DFT results

Li6TeO6 (lithium orthotellurate) (space group R-3, rhombohedral) by r²SCAN => percentage change in lattice constant a for a volume change of 1% 0.28, percent c-axis strain at 1% volumetric strain 0.44
VCr2InO6 (space group R3, rhombohedral) by r²SCAN+U => percentage change in lattice constant a for a volume change of 1% 0.28, percent c-axis strain at 1% volumetric strain 0.44
CuAu-ordered Ga2SbAs (space group P-4m2) by r²SCAN+rVV10 => percentage change in lattice constant a for a volume change of 1% 0.34, percent c-axis strain at 1% volumetric strain 0.32
calcite-type FeBO3 (space group R-3c) by r²SCAN+U => percentage change in lattice constant a for a volume change of 1% 0.23, percent c-axis strain at 1% volumetric strain 0.54
cristobalite-type boron arsenate by r²SCAN => percentage change in lattice constant a for a volume change of 1% 0.46, percent c-axis strain at 1% volumetric strain 0.08
SrY2O4 (strontium yttrium oxide) (space group Pnma, orthorhombic) by r²SCAN => percentage change in lattice constant a for a volume change of 1% 0.49, relative change in lattice constant b (%) for a volume expansion of 1% 0.20, percent c-axis strain at 1% volumetric strain 0.31
Y2HfO5 (space group Pnma) by r²SCAN => percentage change in lattice constant a for a volume change of 1% 0.39, relative change in lattice constant b (%) for a volume expansion of 1% 0.28, percent c-axis strain at 1% volumetric strain 0.34
Ti8C5 (space group R-3m, rhombohedral) by r²SCAN => percentage change in lattice constant a for a volume change of 1% 0.30, percent c-axis strain at 1% volumetric strain 0.39
antiferrodistortive STO by r²SCAN => percentage change in lattice constant a for a volume change of 1% 0.35, percent c-axis strain at 1% volumetric strain 0.30
NaBH4 (sodium tetrahydroborate) (space group P42/nmc, tetragonal) by r²SCAN => percentage change in lattice constant a for a volume change of 1% 0.36, percent c-axis strain at 1% volumetric strain 0.27
Ir2CaO6 (space group P-31m, trigonal) by r²SCAN => percentage change in lattice constant a for a volume change of 1% 0.11, percent c-axis strain at 1% volumetric strain 0.79
Al3Zr2C4 (space group P63/mmc, hexagonal) by r²SCAN => percentage change in lattice constant a for a volume change of 1% 0.31, percent c-axis strain at 1% volumetric strain 0.39
SnTi3O8 (space group Immm, orthorhombic) by r²SCAN => percentage change in lattice constant a for a volume change of 1% 0.19, relative change in lattice constant b (%) for a volume expansion of 1% 0.39, percent c-axis strain at 1% volumetric strain 0.42
Y2Ba2O5 (space group C2/m, monoclinic) by r²SCAN => percentage change in lattice constant a for a volume change of 1% 0.37, relative change in lattice constant b (%) for a volume expansion of 1% 0.14, percent c-axis strain at 1% volumetric strain 0.52
VSe (vanadium monoselenide) (space group P63/mmc, hexagonal) by r²SCAN => percentage change in lattice constant a for a volume change of 1% 0.37, percent c-axis strain at 1% volumetric strain 0.26
AlAuY (space group Pnma, orthorhombic) by r²SCAN => percentage change in lattice constant a for a volume change of 1% 0.37, relative change in lattice constant b (%) for a volume expansion of 1% 0.30, percent c-axis strain at 1% volumetric strain 0.33
HfGeTe (space group P4/nmm) by r²SCAN+rVV10 => percentage change in lattice constant a for a volume change of 1% 0.30, percent c-axis strain at 1% volumetric strain 0.41
SrCr2P2 (space group I4/mmm) by r²SCAN => percentage change in lattice constant a for a volume change of 1% 0.29, percent c-axis strain at 1% volumetric strain 0.41
MnWO4 (space group P2/c) by r²SCAN+U => percentage change in lattice constant a for a volume change of 1% 0.34, relative change in lattice constant b (%) for a volume expansion of 1% 0.45, percent c-axis strain at 1% volumetric strain 0.21
ZrLa3Sb5 (space group P63/mcm, hexagonal) by r²SCAN+rVV10 => percentage change in lattice constant a for a volume change of 1% 0.32, percent c-axis strain at 1% volumetric strain 0.35
GaCuSeS (space group I212121, orthorhombic) by r²SCAN => percentage change in lattice constant a for a volume change of 1% 0.35, relative change in lattice constant b (%) for a volume expansion of 1% 0.33, percent c-axis strain at 1% volumetric strain 0.32
BaMn2As2 (barium manganese arsenide) (space group I4/mmm, tetragonal) by r²SCAN => percentage change in lattice constant a for a volume change of 1% 0.31, percent c-axis strain at 1% volumetric strain 0.38
2H-copper scandium oxide (space group P63/mmc, hexagonal) by r²SCAN => percentage change in lattice constant a for a volume change of 1% 0.44, percent c-axis strain at 1% volumetric strain 0.13
Pt2SrSb2 (space group P4/nmm, tetragonal) by r²SCAN => percentage change in lattice constant a for a volume change of 1% 0.40, percent c-axis strain at 1% volumetric strain 0.20
V3B2 (space group P4/mbm, tetragonal) by r²SCAN => percentage change in lattice constant a for a volume change of 1% 0.32, percent c-axis strain at 1% volumetric strain 0.37
Pt2MnAl (space group I4/mmm) by r²SCAN => percentage change in lattice constant a for a volume change of 1% 0.36, percent c-axis strain at 1% volumetric strain 0.28
MoPt2-type Ni2V by r²SCAN => percentage change in lattice constant a for a volume change of 1% 0.39, relative change in lattice constant b (%) for a volume expansion of 1% 0.26, percent c-axis strain at 1% volumetric strain 0.35
V4S9Br4 (space group P4/nmm) by r²SCAN+rVV10 => percentage change in lattice constant a for a volume change of 1% 0.29, percent c-axis strain at 1% volumetric strain 0.43
CoSn2 (cobalt distannide) (space group I4/mcm, tetragonal) by r²SCAN => percentage change in lattice constant a for a volume change of 1% 0.31, percent c-axis strain at 1% volumetric strain 0.38
Ge2Sb2Se5 (space group P-3m1, trigonal) by r²SCAN+rVV10 => percentage change in lattice constant a for a volume change of 1% 0.20, percent c-axis strain at 1% volumetric strain 0.61
PX-phase PTO by r²SCAN => percentage change in lattice constant a for a volume change of 1% 0.48, percent c-axis strain at 1% volumetric strain 0.03
NaOH (sodium hydroxide) (space group P21/m, monoclinic) by r²SCAN+rVV10 => percentage change in lattice constant a for a volume change of 1% 0.29, relative change in lattice constant b (%) for a volume expansion of 1% -0.11, percent c-axis strain at 1% volumetric strain 0.90